First-principles data

Q: What does MACE-MPA-0 (machine-learned potential) give for Hf2CrN3 in Immm?
A: The shear modulus (Hill average) is 95.45 GPa, the Young's modulus (Hill average) is 249.7 GPa, the Poisson's ratio (Hill average) is 0.308, the longitudinal speed of sound in a polycrystal is 5.451 km/s, the transverse speed of sound in a polycrystal is 2.870 km/s and the elastic Debye temperature is 432.6 K.

Task: estimate the PBEsol result for PrAuSn in P63mc (on the lattice of PrAuGe).
Answer: density of states within about 0.2 eV of the Fermi level 2.432 states/eV per atom, spin polarisation near the Fermi level 95.39 % and largest spin moment on one atom 1.921 μB

Q: What does HSE06 give for Cu4Zr2Se3S3 in Cm (-1.5% (001) biaxial strain)?
A: The calculated band gap is 1.13 eV.

Task: estimate the r2SCAN result for HfZr2GeO8 in P2/m.
Answer: energy of formation -3.25 eV/atom

Q: What does optB88-vdW give for Cs3Rb3Cl2Br4 in C2?
A: The energy of mixing from Cs3ClBr2 and Rb3ClBr2 in the Immm structure is 4.669 meV/atom.

Task: estimate the PBEsol result for K3Ag3P2 in R-3m.
Answer: energy of formation -0.32 eV/atom

Task: estimate the r2SCAN result for SnGeSi in C2/m.
Answer: volume 25.5 Å³/atom

Q: What does HSE06 give for TiTa3Nb4 in P4/mmm?
A: The density of states within about 0.2 eV of the Fermi level is 1.304 states/eV per atom.

In experiments on BaCN2 (orthorhombic, Pn21a or Pnma), the density is 3.11 g/cm³ (single crystal, X-ray density, X-ray diffraction).
Q: What does PBEsol give for BaCN2 in C2/m?
A: The lattice constant a is 7.367 Å, the lattice constant b is 4.252 Å, the lattice constant c is 5.647 Å, the density is 3.702 g/cm³, the mean distance to the nearest neighbour is 1.624 Å and the mean distance from Ba to its 6 nearest neighbours is 2.778 Å.

Q: What does PBEsol give for Ta4GeC2P in P-6m2 (remark: without LO-TO splitting)?
A: The top optical phonon is 653 cm-1.

Q: What does PBEsol give for CsNbS3 in Amm2?
A: The density is 3.870 g/cm³, the mean distance to the nearest neighbour is 2.509 Å, the lattice constant a is 4.262 Å, the lattice constant b is 7.712 Å, the lattice constant c is 8.405 Å and the mean distance from the Cs site to its 11 nearest neighbours is 3.638 Å.

Task: estimate the LDA result for Zr3RuCd2 in P4/mmm.
Answer: volume 19.2 Å³/atom

Q: What does SevenNet-0 (machine-learned potential) give for Cu2InGaSe2S2 in Fmm2 (under uniaxial strain of -2.25% in the [010] direction, other dimensions fixed) (remark: without LO-TO splitting)?
A: The top optical phonon is 290 cm-1.

Task: estimate the r2SCAN result for Sr3Ca3SnS8 in R-3m ([11-20] axis strained uniaxially by +3%).
Answer: lattice constant a 8.192 Å, lattice constant c 20.33 Å, density 3.141 g/cm³, mean distance to the nearest neighbour 2.765 Å, shortest distance from S to its first shell of neighbours 2.610 Å and longest distance from S to its first shell of neighbours 3.009 Å

Q: What does HSE06 give for BaSr2NbSn2O9 in P3m1 (remark: doubtful: a missing or small moment may come from starting with too little spin, or none)?
A: The calculated band gap is 0.00 eV.

Q: What does r²SCAN+rVV10 give for ordered Mg0.75Zn0.25Te in I-42m?
A: The volume is 32.0 Å³/atom.